Simulation summary

PBEsol predicts that an ideal fcc Cu crystal (0 K tensile loading normal to (001), laterally clamped and unsheared, slip excluded by the minimal cell, tension-positive convention) has a normal stress σ at a strain of 33.75% of 28.0 GPa, a normal stress σ at a strain of 34.5% of 28.0 GPa, a normal stress σ at a strain of 36% of 27.8 GPa, a normal stress σ at a strain of 39% of 27.4 GPa and a normal stress σ at a strain of 42% of 26.7 GPa.